Computed values

second transition state in the aqueous oxidation of the Si-Ge bond of SiH(OH)2-GeH3 (a cluster model of SiGe) by H2O2 with HF, 3 further explicit waters, etchant at 1 mol/L, its parts already together, multistep oxidation; at this point: H transfer by ωB97M-V/SMD//B3LYP-D4 => Si-Ge Wiberg bond order (bond to the leaving group) 0.86, intrinsic atomic orbital charge on the central Si 1.29 e, intrinsic atomic orbital charge on the leaving Ge 0.11 e
niobium trialuminide (I4/mmm, tetragonal), osmium diffusion via vacancies, on the Al sublattice, in a pair with one Al vacancy by optB86b-vdW on r²SCAN geometries (remark: not checked against measurements; activation energies built on it missed their lab check) => migration barrier (within the (001) plane) 1.21 eV, upper bound on the migration barrier (in all three dimensions) 1.53 eV, top of the highest hop in which the guest moves (above the lowest guest-vacancy pair) 1.21 eV
α-aluminum oxide, germanium–vacancy defect pair (Ge_Al–V_O), total spin moment of 1 μB in the 0 charge state and 0 μB in the -1 charge state by hybrid DFT (HSE06) => mass-weighted displacement ΔQ between the charge states (0/-1) 1.66 amu^½ Å, largest displacement of an atom between the charge states (0/-1) 0.17 Å
initially clean Rh(111) after adsorption of 4.0 F atoms per nm², lateral cell area of 0.75 nm² by r²SCAN+rVV10 (remark: r2SCAN+rVV10's magnetism here may be an artefact; this method missed its lab check on level shifts) => work function 5.90 eV, change in work function from the unmodified surface 0.66 eV
monoclinic HfO2 (P21/c), Sc on Hf's site next to interstitial H, charge +1, spin 1/2, about C1 symmetry, nucleus: Hf with 7 O at 2.05 to 2.21 Å, 2.19 Å from the atom with the most spin by hybrid DFT (HSE06) => net spin on the atom (in its Voronoi cell) -0.011 electrons, net p spin on the atom (in its PAW sphere) -0.001 electrons, net d spin on the atom (in its PAW sphere) -0.011 electrons
reaction Si3H8* → SiH3SiH2* + SiH3* on Ru/Si-terminated CsCl-type RuSi(110) precovered with 6.2 CO per nm², simulation cell of 0.97 nm² in the surface plane by harmonic transition-state theory on optB88-vdW//rev-vdW-DF2 (remark: the same calculation in rev-vdW-DF2 missed its lab check on clean surfaces' barriers; it may split as it lands; the barrier may be too high, as the path starts above the reactants' lowest state; the saddle has no imaginary mode on a rigid slab; the surface itself rearranges) => log10 of the forward rate constant in s⁻¹ (200 °C) 1.4, log10 of the forward rate constant in s⁻¹ (300 °C) 3.3, log10 of the forward rate constant in s⁻¹ (400 °C) 4.6
a parallel bilayer of H-WTe2 on HfS2 in AbC AbA stacking, sites lettered from the bottom, anions in capitals, strained to a common lattice by HSE06 on r²SCAN+rVV10 geometries (remark: not checked against measurements; rough, as the gap is nearly or fully closed) => calculated band gap 0.13 eV
COOH* on hfac-precovered Ir(111) (1.9 hfac/nm²), 1.61 nm² cell, hfac: hexafluoroacetylacetonate by rev-vdW-DF2 (remark: this method missed its lab check on clean surfaces) => formation energy (against H2O(g), CH4(g) and H2(g)) 1.15 eV
tetragonal BaTiO3 (P4mm), Er on Ba's site by hybrid DFT (HSE06) (remark: the perfect host is probably unstable at 0 K; a further charge may be stable; this method missed its lab check) => highest stable charge 1 e, lowest stable charge 0.00 e
H-covered Ge(100)-p(2×1) with all dimers doubly occupied (one H per dimer Ge), Cl atom (in Cl2MoO2; bonded to Mo; one of 2 alike) of reacted MoO2Cl2 (inserted into a surface Ge-Ge bond), adsorbate coverage of 0.78 per nm² by r²SCAN+rVV10 (remark: other products may be lower) => bond length Cl-Mo 2.35 Å, height above the adsorbate-free surface's top heavy atom 2.8 Å
amorphous ternary oxide containing indium and zinc in a mole ratio of 1 to 1, O atom (neighbours Zn at 1.94 Å (which has 5 O), In at 2.09 Å (5 O), In at 2.19 Å (6 O), In at 2.19 Å (6 O)), undefected host, quenched structure no. 3, broadening width 1 eV, energies corrected to reproduce the experimental peak in ZnO by r²SCAN with half a core hole (remark: such values missed their lab check; a learned potential made the glass) => onset of the O K-edge absorption (where the cross-section reaches 0.25 Mb) 532.17 eV, centroid of the O K-edge absorption (over 528 to 548 eV) 538.44 eV, peak energy of the O K-edge absorption (1st of 3 peaks) 534.6 eV, peak energy of the O K-edge absorption (2nd of 3 peaks) 537.2 eV, peak energy of the O K-edge absorption (3rd of 3 peaks) 546.5 eV
zinc-blende SiGe (F-43m), Sn on Ge's site next to interstitial H, an ordered alloy, charge 0, spin 1/2, about C3v symmetry, nucleus: Si with 1 H at 1.56 Å, 3 Ge at 2.39 Å and 1 Sn at 2.85 Å, 2.85 Å from the atom with the most spin by hybrid DFT (HSE06) (remark: this charge is never the stable one; sensitive to the k-mesh; the isotropic part lacks core polarization) => isotropic ²⁹Si hyperfine coupling a 2.91 MHz, axial ²⁹Si hyperfine coupling b (A∥ = a + 2b) 1.33 MHz
Mo-substituted Zn2SnO4 (P4122) (3.12% Zn-site substitution, [Mo] = 7.7×10²⁰ cm⁻³), periodic supercell, dopant charge state q = 0, site next to 6 O, undoped r2SCAN cell parameters, SOC not included by TASK on r²SCAN geometries (remark: not checked against measurements) => band velocity relative to the undoped band's (corrected for the array's band folding, at the Fermi surface) 0.98, spectral weight kept by the unfolded band (at the Fermi surface) 99 %, share of the band on Mo (at the Fermi surface) 0.7 %, share of the band on the replaced atom before doping (at the Fermi surface) 0.5 %
the gas-phase oxidative addition CuI + H2O → CuH(OH)I by r²SCAN-D4//ωB97X-D3(BJ) (remark: the same calculation in ωB97M-V missed its lab check on activation energies; part of the path wasn't followed, so the barrier may be higher) => activation enthalpy at 298 K (from separated reactants, triplet path) 211.7 kJ/mol
cubic aluminum arsenide, substitutional germanium impurity at the aluminum site (Ge_Al), total spin moment of 0 μB in the +1 charge state and 1 μB in the 0 charge state by HSE06 + one-dimensional multiphonon theory (remark: from an extrapolated curve; other routes probably dominate; such values missed their lab check badly, and real capture can be far faster) => direct multiphonon capture cross-section at 300 K (electron capture at charge +1) 5.9e-19 cm², direct multiphonon capture cross-section at 150 K (electron capture at charge +1) 1.4e-18 cm², direct multiphonon capture cross-section at 450 K (electron capture at charge +1) 3.4e-19 cm², direct multiphonon capture coefficient at 300 K (electron capture at charge +1) 1.2e-11 cm³/s, activation energy of the capture cross-section near 300 K (electron capture at charge +1) -0.03 eV
amorphous In-Ga-Zn oxide (In:Ga:Zn = 2:1:2), O atom (neighbours Ga at 1.86 Å (which has 5 O), Zn at 2.01 Å (4 O), In at 2.08 Å (5 O)), defect-free, quenched sample 5, 1 eV broadening, energy scale calibrated to ZnO's measured peak by LAK with a full core hole on r²SCAN geometries (remark: not checked against measurements; a learned potential made the glass) => peak cross-section of the O K-edge absorption (1st of 3 peaks) 0.99 Mb, peak cross-section of the O K-edge absorption (2nd of 3 peaks) 0.88 Mb, peak cross-section of the O K-edge absorption (3rd of 3 peaks) 0.49 Mb
monoclinic gallium(III) oxide, chlorine–lithium defect pair (Cl_O–Li_Ga), defect charge 0, electron spin 1/2, Ga site with 4 Ga–O bonds averaging 1.84 Å and O site with 3 O–Ga bonds averaging 1.91 Å, symmetry approx. C1 by PBEsol on HSE06 geometries => net spin on all the Cl atoms 0.02 electrons, net spin on all the Ga atoms -0.02 electrons, net spin on all the Li atoms 0.00 electrons, net spin on all the O atoms 1.00 electrons
Co_Al at the IrAl(110)/α-quartz SiO2(0001) coincidence interface with O-terminated SiO2, substituting on the most open Al site, one solute atom per 1.27 nm², matched at 10:6 surface cells, rotated by 0°, SiO2 strained by 1.4% and -0.6% by DFT (r2SCAN) (remark: not checked against measurements; an idealized interface, with no sites tried inside the SiO2; the partner has distorted; the host has moments that may be an artifact) => segregation energy from a substitutional site in bulk IrAl (negative if bound) 0.50 eV
a-InGaZnO (In:Ga:Zn = 3:1:1), metal atom (of those within 4 Å) whose 1s level changes most at an O vacancy (charge +2) by HSE06 ΔSCF on r²SCAN geometries (remark: not checked against measurements; a learned potential made the glass; some sites include a lasting rearrangement of the glass) => scatter (1σ) of the core-level Zn 2p binding-energy shift (over 8 sites where that is Zn) 0.29 eV
gaseous Zn(C2H5)2 by PBE0-D3(BJ) => Zn-C distance (centre to ligand) 1.941 Å, intrinsic atomic orbital charge on the central Zn 1.14 e, Bader charge on the central Zn 0.80 e
h-BN (P63/mmc), Be on B's site next to Be on B's site, at the measured lattice, charge -1, spin 1/2, about C2 symmetry, nucleus: N with 3 B at 1.43 to 1.47 Å, 2.44 Å from the atom with the most spin, mean of 2 alike by PBEsol on HSE06 geometries (remark: the sign means little, as η is near 1) => quadrupole coupling eQVzz/h of ¹⁴N -0.49 MHz
rhenium (P6_3/mmc, hexagonal), isolated 1.12 nm thick (0001) slab, 5-monolayer film, J ∥ [1-100], 300 K by PBEsol + non-self-consistent spin-orbit coupling on rescaled r²SCAN geometries (remark: not checked against measurements) => ballistic conductance per width (Fermi level shifted by -0.2 eV) 16.1 G₀/nm, ballistic conductance per width (Fermi level shifted by -0.1 eV) 17.0 G₀/nm, ballistic conductance per width (Fermi level shifted by +0.1 eV) 17.3 G₀/nm, ballistic conductance per width (Fermi level shifted by +0.2 eV) 17.1 G₀/nm
TiF3-NHTi(OH)3 + HF/H3O⁺ reaction (aq, Ti–N cleavage, cluster model of oxidized Ti nitride surface), 3 extra explicit H2O, [preassociated etchant] = 1 M, via initial coordination of the entering group to the metal by ωB97M-V/C-PCM//B3LYP-D4 (remark: this method missed its lab check; in ωB97M-V/SMD it lies below a neighboring minimum, so is no barrier from that side; includes the metal's uptake of water; the metal may hold too few waters; forms with a further bridge, which can be much lower, were left out) => Gibbs energy of the second transition state relative to the separated reactants (H transfer, 25 °C) -88.3 kJ/mol
reaction TaCp(CO)3* → TaCp(CO)2* + CO* on N-terminated ε-TaN(10-11) by harmonic transition-state theory on r²SCAN+rVV10//rev-vdW-DF2 (remark: the same calculation in rev-vdW-DF2 missed its lab check on barriers; the saddle has no imaginary mode on a rigid slab; an earlier saddle may be higher) => log10 of the forward rate constant in s⁻¹ (200 °C) 8.9, log10 of the forward rate constant in s⁻¹ (300 °C) 9.6, log10 of the forward rate constant in s⁻¹ (400 °C) 10.2
low quartz (silica), sulfur–vacancy defect pair (S_O–V_O), charge +1, spin 1/2, about C1 symmetry, nucleus: S with 2 Si at 2.10 Å, part of the defect, 2.1 Å from the atom with the most spin by PBEsol on HSE06 geometries (remark: this charge is never the stable one; the isotropic part lacks core polarization) => isotropic ³³S hyperfine coupling a 63.8 MHz, axial ³³S hyperfine coupling b (A∥ = a + 2b) 10.9 MHz
tetragonal STO, substitutional gold impurity at the titanium site (Au_Ti), total spin moment of 0 μB in the -1 charge state and 1 μB in the -2 charge state by HISS (remark: one charge is never the lowest (negative U); depends on the cell's size; may include a distortion of the host itself; such values missed their lab check) => emission width at 0 K (hole capture at charge -2) 0.57 eV
single Mo adatom on W(110) covered by one pseudomorphic Ru layer by DFT (PBEsol) (remark: the clean slab's structure differs between functionals; the added element's arrangement is assumed) => distance to the nearest Ru atom (at its lowest site) 2.35 Å, height above the clean surface's outermost atom (at its lowest site) 1.25 Å, Bader charge (at its lowest site) 0.42 e, magnitude of its Hirshfeld spin moment (at its lowest site) 0.00 μB
amorphous solid Ru35Ta65, from a melt-quench simulation by r²SCAN on PBEsol geometries (remark: a learned potential made the glass) => density of states at the Fermi level 0.77 states/(eV atom)
titanium carbide (Fm-3m, cubic), interstitial osmium diffusion by optB86b-vdW on r²SCAN geometries (remark: not checked against measurements) => migration barrier (in all three dimensions) 1.29 eV, solution energy at the highest saddle (against bulk Os) 10.05 eV
a-InGaZnO (In:Ga:Zn = 1:3:6), Zn atom (bonded to 4 O at 1.87 to 2.06 Å), sample 7, generated by quenching, no defect introduced by DFT (r2SCAN) (remark: such values missed their lab check; a learned potential made the glass) => quadrupole coupling C_Q of ⁶⁷Zn 27.8 MHz, field-gradient asymmetry η 0.37
(0001) face of beta-Si3N4 carrying 6.0 NH2 and 6.0 NH groups per square nanometer, etch step (*N)2(*NH)SiCl + HF(g) → (*N)(*NH)SiClF + *NH (HF breaking the Si-N back bond (to *N)), periodic slab with a lateral area of 1.50 nm² by RPBE//r²SCAN+rVV10 (remark: r2SCAN+rVV10 missed its lab check on barriers; a higher saddle may lie on the way; the saddle covers only a later part of the step) => activation barrier (from the adsorbed state) 1.83 eV, transition-state energy (relative to the separated reactants) 1.36 eV
rutile SnO2 (P42/mnm), Cr on Sn's site, net spin 2 μB at charge +2 and 1 μB at charge +1 by HISS (remark: the spin is unsure; this method missed its lab check) => transition level above valence band (+2/+1) 1.01 eV, transition level below conduction band (+2/+1) 3.04 eV